Formula	Method	Remark	Em of the S–vacancy complex on Rh sites [eV]	Migration barrier of the S interstitial or interstitialcy [eV]
diffusion of sulfur in bulk rhodium	PBEsol	the same calculation in r2SCAN missed its lab check	1.11	1.97